Simulation summary

r²SCAN predicts that BaNiSn2 [R-3m, No. 166] has a field gradient Vzz (Ba) of -0.17 ×10²¹ V/m², a field gradient's asymmetry (Ba) of 0.00, a quadrupole coupling size (Ba) of 0.975 MHz, a highest NQR line (Ba) of 0.488 MHz, a field gradient Vzz (Ni) of -1.68 ×10²¹ V/m² and a field gradient's asymmetry (Ni) of 0.00. r2SCAN+rVV10 predicts that C9H10Cl2CuN2 [P-1, No. 2] has a field gradient Vzz (Cu) of -11.2 ×10²¹ V/m², a field gradient's asymmetry (Cu) of 0.11, a quadrupole coupling size (Cu) of 59.6 MHz and a highest NQR line (Cu) of 29.9 MHz. r²SCAN predicts that FrZnH3 [P21/c, No. 14] has a field gradient Vzz (Fr) of -9.82 ×10²¹ V/m², a field gradient's asymmetry (Fr) of 0.55, a field gradient Vzz (Zn) of 10.5 ×10²¹ V/m², a field gradient's asymmetry (Zn) of 0.72, a quadrupole coupling size (Zn) of 31.0 MHz and a highest NQR line (Zn) of 8.59 MHz. r2SCAN+rVV10 gives Sr4SnTe5 [I4/mmm, No. 139] a field gradient Vzz (Sn) of 1.13 ×10²¹ V/m² and a field gradient's asymmetry (Sn) of 0.00. r²SCAN gives Ba2NiPd3Sb4 [P-4m2, No. 115] a field gradient Vzz (Ba) of 1.77 ×10²¹ V/m², a field gradient's asymmetry (Ba) of 0.31, a quadrupole coupling size (Ba) of 10.1 MHz, a highest NQR line (Ba) of 5.12 MHz, a field gradient Vzz (Ni) of -0.93 ×10²¹ V/m² and a field gradient's asymmetry (Ni) of 0.00. r²SCAN gives LaPtAgSn2 [P4/nmm, No. 129] a field gradient Vzz (La) of 6.66 ×10²¹ V/m², a field gradient's asymmetry (La) of 0.00, a quadrupole coupling size (La) of 33.2 MHz, a highest NQR line (La) of 7.11 MHz, a field gradient Vzz (Ag) of -4.12 ×10²¹ V/m² and a field gradient's asymmetry (Ag) of 0.00. r²SCAN gives Ti3Zn [I4/mmm] a field gradient Vzz (Zn) of 2.24 ×10²¹ V/m², a field gradient's asymmetry (Zn) of 0.04, a quadrupole coupling size (Zn) of 6.62 MHz and a highest NQR line (Zn) of 1.99 MHz. r²SCAN gives YPdSn [Pnma, No. 62] a field gradient Vzz (Sn) of 11.6 ×10²¹ V/m² and a field gradient's asymmetry (Sn) of 0.03. r²SCAN gives CaRu2GeAs [I4mm, No. 107] a field gradient Vzz (As) of 8.05 ×10²¹ V/m², a field gradient's asymmetry (As) of 0.00, a quadrupole coupling size (As) of 60.5 MHz and a highest NQR line (As) of 30.3 MHz. r²SCAN gives Ca2Ni2In [Immm] a field gradient Vzz (Ca) of -1.94 ×10²¹ V/m², a field gradient's asymmetry (Ca) of 0.99, a quadrupole coupling size (Ca) of 1.91 MHz, a highest NQR line (Ca) of 0.367 MHz, a field gradient Vzz (Ni) of -1.83 ×10²¹ V/m² and a field gradient's asymmetry (Ni) of 0.70. r2SCAN+rVV10 predicts that Ba6Pt2HI3 [C2/m] has a field gradient Vzz (H) of -0.03 ×10²¹ V/m². r²SCAN gives TlSb(SO4)2 [P-3] a field gradient Vzz (S) of -2.65 ×10²¹ V/m², a field gradient's asymmetry (S) of 0.00, a quadrupole coupling size (S) of 4.45 MHz and a highest NQR line (S) of 2.22 MHz. r²SCAN predicts that V3Ni2Rh3 [Pmmm] has a field gradient Vzz (Ni) of 0.65 ×10²¹ V/m², a field gradient's asymmetry (Ni) of 0.76, a quadrupole coupling size (Ni) of 2.54 MHz and a highest NQR line (Ni) of 1.39 MHz. r2SCAN+U gives Cu3TaNbO8 [P1, No. 1] a field gradient Vzz (Ta) of 17.9 ×10²¹ V/m², a field gradient's asymmetry (Ta) of 0.40, a quadrupole coupling size (Ta) of 1369 MHz, a highest NQR line (Ta) of 288 MHz, a field gradient Vzz (Nb) of 7.52 ×10²¹ V/m² and a field gradient's asymmetry (Nb) of 0.56. r²SCAN predicts that Sc4AuAlC2 [P-6m2, No. 187] has a field gradient Vzz (Al) of -6.15 ×10²¹ V/m², a field gradient's asymmetry (Al) of 0.00, a quadrupole coupling size (Al) of 21.8 MHz, a highest NQR line (Al) of 6.54 MHz, a field gradient Vzz (C) of 0.65 ×10²¹ V/m² and a field gradient's asymmetry (C) of 0.00. r²SCAN predicts that MgPd4Ga3 [R-3m, No. 166] has a field gradient Vzz (Mg) of -0.03 ×10²¹ V/m².